Simulation summary

* tetragonal P42/nmc ZrO2 with Eu substituting 12.5% of the cation sites and charge-compensating vacancies on 3.12% of the O sites, zero stress, one Zr28Eu4O62 special quasirandom structure (SQS): r2SCAN+rVV10 effective CN of Eu 7.8, average length of bonds to Eu 2.371 Å, effective CN of Zr 6.7, average length of bonds to Zr 2.153 Å, effective CN of O 3.4, average length of bonds to O 2.173 Å